Simulation summary

rev-vdW-DF2//r2SCAN+rVV10 gives the reaction [C2F3O2]* + HfCp(NMe2)3 → NMe2* + [C2F3O2]Hf(C5H5)(NMe2)2* (HfCp(NMe2)3 = (cyclopentadienyl)tris(dimethylamido)hafnium) at a full inhibitor layer of CF3COOH (bound by CF3COOH + OH* → C2O2F3* + H2O; 4.2 per nm²) on amorphous HfO2 with 6.7 OH/nm² (1.19 nm² supercell) (remark: not checked against measurements; an unconfirmed saddle; one patch of a glass that a learned potential made) a transition-state energy referenced to the reactants at infinite separation of 0.86 eV and a surface reaction barrier starting from the adsorbed state of 1.42 eV.
PBEsol predicts that a Ga substitutional on B (Ga_{B}) in c-BP (charge-neutral) has a Ga-P bond length (4 nearest P atoms) of 2.19 Å and a spring constant along the Ga–P axis for each of the 4 nearest P atoms of 13.2 eV/Å².
r2SCAN+rVV10//rev-vdW-DF2 predicts that Mo(cyclo[CCHCHCHCHCH])(C6H6) adsorbed on Mo(110) precovered with 11.4 O per nm² (1.75 nm² cell) (remark: the same calculation in rev-vdW-DF2 missed its lab check on clean surfaces; the layer rearranges into a higher form than its reference, and a lower one may exist; the layer has a lower arrangement that the search missed) has an energy of formation from Mo(s), CH4(g) and H2(g) of 12.78 eV.
r2SCAN-D4//ωB97X-D3(BJ) gives the dissociative attachment process e + RuI(CO)3 → I + Ru(CO)3⁻ in the gas phase (remark: not checked against measurements) an Eth (thermochemical, 0 K) of 0.48 eV.
scalar-relativistic r2SCAN gives an isolated neutral Cu–Y atom pair (most stable electronic state found) an energy difference ΔE between the second-lowest and lowest electronic configurations found at a separation of 0.25 Å of 0.45 eV, an energy difference ΔE between the second-lowest and lowest electronic configurations found at a separation of 0.5 Å of 0.59 eV, an energy difference ΔE between the second-lowest and lowest electronic configurations found at a separation of 0.6 Å of 0.19 eV, an energy difference ΔE between the second-lowest and lowest electronic configurations found at a separation of 0.7 Å of 0.34 eV, an energy difference ΔE between the second-lowest and lowest electronic configurations found at a separation of 0.8 Å of 0.68 eV and an energy difference ΔE between the second-lowest and lowest electronic configurations found at a separation of 0.9 Å of 0.76 eV.
ωB97M-V//ωB97X-D3(BJ) gives the gas-phase dissociative ionization e⁻ + InMe2(OCH2CF3) → InMe2⁺ + OCH2CF3 + 2 e⁻ (remark: not checked against measurements) an Eth (thermochemical, 0 K) of 9.53 eV.
HSE06 ΔSCF on r2SCAN+rVV10 geometries gives a surface O atom (bonded to Si, and to W of the adsorbate; 0.4 Å below the adsorbate-free surface's top heavy atom) beside the adsorbed product of the step O-H* + W(NtBu)2(NMe2)2 → O-W(NtBu)2(NMe2)* + HNMe2 on α-cristobalite SiO2(101) with 4.9 single silanols per nm² (coverage 0.61 per nm²) (remark: its lab check passed, but had no case like this; the product may have lower forms) an O 1s core-level binding energy (CLBE, from the surface's pre-adsorption vacuum level, aligned to one measured peak) of 536.93 eV and an EB(O 1s) − EB(substrate O 1s) of -1.02 eV.
one-shot HSE06 on r2SCAN+rVV10 orbitals and geometries predicts that a freestanding (111)-oriented film of cubic ZrO2 (P-43m, 5 cation layers thick) (each surface carrying 1 added HF per 45 Å²) (remark: not checked against measurements; the film left that phase as it relaxed, and what it became depends on the search; the bare film was held to its symmetry) has a ΔE_ads per HF vs. the bare slab (exothermic if negative) of -2.307 eV.
r²SCAN gives a vacant In site (Va_{In}) in cubic In2O3 (6-fold O-coordinated In site, mean distance 2.19 Å, total magnetic moment 2 μB for q = +1 and 1 μB for q = 0) (remark: the same atoms are lower as another defect; this method missed its lab check) a charge-state transition level (0/+) referenced to the VBM of 0.30 eV and a charge-state transition level (0/+) under the CBM of 1.37 eV.
r2SCAN+rVV10 gives the band of the C-C stretch of CH bonded to two C and Hf (mixed with the bend of CH bonded to two C and Hf; the highest in wavenumber of 3 such; one mode per cell) at the reacting site after the step N-H* + Hf(MeCp)2Me(OMe) → N-Hf(MeCp)2(OMe)* + CH4 on β-Si3N4(0001) with NH2 and NH coverages of 6.0 and 6.0 nm⁻² (cell area 1.5 nm²) (remark: not checked against measurements; the product may have lower forms) an IR intensity per cell with the field normal to the surface of 0.6 km/mol.
PBEsol predicts that Lu–Si vacancy pair in LuSi (space group Cmcm) (remark: the same calculation in r2SCAN missed its lab check on diffusion in compounds) has an E_f,eff (300 °C, stoichiometric composition) of 3.76 eV.
harmonic transition-state theory on RPBE//rev-vdW-DF2 predicts that the reaction CH3C(CH2)CH2* → CH3C(CH)CH2* + H* on N-terminated ε-TaN(10-11) has a log10(kf/s⁻¹) at 200 °C of 7.4, a log10(kf/s⁻¹) at 300 °C of 8.6, a log10(kf/s⁻¹) at 400 °C of 9.5 and a log10 of the site-normalized backward rate constant in s⁻¹ at unit coverages, 300 °C of 2.2.
ωB97M-V//ωB97X-D3(BJ) gives the gas-phase dissociation SnH2(CO)⁻ → SnH(CO)⁻ + H (remark: not checked against measurements) a ΔE of dissociation at 0 K of 2.17 eV.
DD-r2SCAN gives a Sb substitutional on Ga (Sb_{Ga}) in InGaZnO4 (space group P2/m) (ordered-cation model, N↑ − N↓ equivalent to 1 μB at q = +1 and 0 μB at q = 0) (remark: one charge is never the lowest (negative U); such values missed their lab check) a PL FWHM (0 K, hole capture, initial charge 0) of 0.49 eV.
PBE0-D3(BJ)//ωB97X-D3(BJ) gives the gas-phase dissociative ionization e⁻ + HiPr-fmd → (CH3)2CHNHCHNC(CH3)2 + H⁺ + 2 e⁻ (parent molecule: N,N'-diisopropylformamidine) an Eth (thermochemical, 0 K) of 17.01 eV.
ωB97M-V//ωB97X-D3(BJ) predicts that the gas-phase dissociation MoO2(OH)2⁺ → MoO(OH)2⁺ + O (remark: not checked against measurements) has a ΔE of dissociation at 0 K of 3.46 eV.